Cu4AlInS6 (No. 8), uniaxial strain ε = +1% along [001]; CHGNet 0.3.0 (machine-learned potential); energy relative to the unstrained cell 0.230 meV/atom; uniaxial stress, positive in tension 0.405 GPa